| formula | symmetry | theory | remark | mixing energy relative to Ta2O5 and Nb2O5 in the Pmmn structure [meV per atom] |
|---|---|---|---|---|
| monoclinic ordered Ta1.5Nb0.5O5 | Pm | GGA-PBE | doubtful: it includes the strain energy of another functional's geometry | 1.974 |